First-principles data

PBEsol gives the point defect P_Se (6-fold site) in orthorhombic SrYAuSe3 (space group Cmcm) (1 in 18) (remark: doubtful) a total spin moment per cell of 0.250 μ_B and a highest spin magnetic moment among all atomic sites of 0.058 μ_B.